According to GGA-PBE, orthorhombic Hf2NbTaTiC5 in Imm2, No. 44 has a density of electronic states g(E) within roughly 0.4 eV on either side of the Fermi level of 0.264 states/eV per atom.
According to r²SCAN, tetragonal Sr2Pd4As2BiP in P4mm, No. 99 has a density of electronic states g(E) within roughly 0.4 eV on either side of the Fermi level of 0.434 states/eV per atom.
At the r²SCAN level, rhombohedral RuCoSi2Sb2 in R3m, No. 160 shows a density of electronic states g(E) within roughly 0.4 eV on either side of the Fermi level of 0.332 states/eV per atom.
According to r²SCAN, hexagonal Sc6FeSb2 in P-62m, No. 189 has a density of electronic states g(E) within roughly 0.4 eV on either side of the Fermi level of 0.888 states/eV per atom.
At the PBE+rVV10L level, Sn substituting for In (next to 4 As) in In2GaAs2Sb in P3m1 (25% Sn) shows a density of electronic states g(E) within roughly 0.4 eV on either side of the Fermi level of 0.204 states/eV per atom.
At the GGA-PBEsol level, triclinic Si2CGe in P1, No. 1 shows a density of electronic states g(E) within roughly 0.4 eV on either side of the Fermi level of 0.177 states/eV per atom.
At the GGA-PBE level, the neutral point defect N_i in L12 PdAu3 in Pm-3m, No. 221 (supercell size: 32 atoms) shows a density of electronic states g(E) within roughly 0.4 eV on either side of the Fermi level of 0.352 states/eV per atom.
At the WC level, monoclinic Hf4CN3 in C2/m, No. 12 shows a density of electronic states g(E) within roughly 0.4 eV on either side of the Fermi level of 0.257 states/eV per atom.
According to LDA+U, orthorhombic Cu2CoO3 in Pmmn, No. 59 (remark: not the ground state; doubtful) has a density of electronic states g(E) within roughly 0.4 eV on either side of the Fermi level of 0.140 states/eV per atom, a DOS spin polarization near EF of -7.48 % and a largest atomic spin magnetic moment of 2.509 μB.
According to RPBE, lautite (CuAsS) has a density of electronic states g(E) within roughly 0.4 eV on either side of the Fermi level of 0.094 states/eV per atom.
At the TPSS level, the point defect B_N (site 2 of 6) in trigonal TiMo3CN3 in P3m1, No. 156 (16.7% B-doped) shows a density of electronic states g(E) within roughly 0.4 eV on either side of the Fermi level of 0.470 states/eV per atom.
According to r²SCAN, the neutral point defect V_C in trigonal Ti4Cr2CN in P-3m1, No. 164 (supercell size: 32 atoms) has a density of electronic states g(E) within roughly 0.4 eV on either side of the Fermi level of 0.668 states/eV per atom, a DOS spin polarization near EF of 13.48 %, a net μ_spin per cell of 17.34 μB and a largest atomic spin magnetic moment of 2.901 μB.
According to r2SCAN+rVV10, BaPtSi3 in I4mm has a density of electronic states g(E) within roughly 0.4 eV on either side of the Fermi level of 0.309 states/eV per atom.
According to GGA-PBEsol, tetragonal AlInSb2 in P4/mmm, No. 123 (remark: doubtful) has a density of electronic states g(E) within roughly 0.4 eV on either side of the Fermi level of 0.531 states/eV per atom.
According to AM05, a neutral N vacancy (next to 2 Hf and 3 W) in HfWN2 in P-6m2 (32-atom cell) has a density of electronic states g(E) within roughly 0.4 eV on either side of the Fermi level of 0.417 states/eV per atom.
According to LDA, the point defect C_N in hexagonal HfTaN2 in P-6m2, No. 187 (1 out of 18) has a density of electronic states g(E) within roughly 0.4 eV on either side of the Fermi level of 0.332 states/eV per atom.
According to PBE+D3, rhombohedral Li2Si in R-3m, No. 166 has a density of electronic states g(E) within roughly 0.4 eV on either side of the Fermi level of 0.179 states/eV per atom.
At the r2SCAN+rVV10 level, the point defect Ni_Cu (12-fold site) in tetragonal Cu2Sb in P4/nmm, No. 129 (-1.5% (001) epitaxial strain, dopant fraction 1/16) shows a density of electronic states g(E) within roughly 0.4 eV on either side of the Fermi level of 0.309 states/eV per atom.
According to GGA-PBE, the neutral point defect V_C (next to 3 Nb and 3 Ta) in trigonal TaNb2WC2 in P3m1, No. 156 (supercell size: 24 atoms) has a density of electronic states g(E) within roughly 0.4 eV on either side of the Fermi level of 0.531 states/eV per atom.
According to r²SCAN, W substituting for Nb in TaNbC2 in P-6m2 (1 in 8) has a density of electronic states g(E) within roughly 0.4 eV on either side of the Fermi level of 0.380 states/eV per atom.
At the GGA-PBEsol level, the point defect Cr_Re in hexagonal ReB2 (1 out of 8) shows a density of electronic states g(E) within roughly 0.4 eV on either side of the Fermi level of 0.258 states/eV per atom.
At the r²SCAN level, rhombohedral CoNiTi2O6 in R3, No. 146 shows a density of electronic states g(E) within roughly 0.4 eV on either side of the Fermi level of 0.596 states/eV per atom, a DOS spin polarization near EF of -13.39 % and a largest atomic spin magnetic moment of 2.559 μB.
At the GGA-PBE level, Hf4AlN3 in P63/mmc shows a density of electronic states g(E) within roughly 0.4 eV on either side of the Fermi level of 0.217 states/eV per atom.
At the GGA-PBE level, cubic AgF in Pm-3m, No. 221 (remark: doubtful) shows a density of electronic states g(E) within roughly 0.4 eV on either side of the Fermi level of 0.122 states/eV per atom.